Computed values

[r²SCAN] HfTi₂NbN₄ in Cmmm, No. 65, B at the N position (B(N)) (next to 2 Hf, 2 Nb and 2 Ti), 1 out of 16: average DOS within approximately ±0.4 eV of the Fermi level = 0.391 states/eV per atom
[GGA-PBEsol] LaCuIrGe₂ in I4̄m2, No. 119, (100) face, 4.2 Å slab: γ_surf = 1.21 J/m²
[PBEsol+D3(BJ)] Cs₂SbOF₅ in I4mm, No. 107, (100) face, 9.5 Å slab (remark: doubtful: it includes the strain energy of another functional's geometry): γ_surf = 0.26 J/m²
[LDA] NbMo₃Se₄Te₄ in P3m1, No. 156: average DOS within approximately ±0.4 eV of the Fermi level = 0.324 states/eV per atom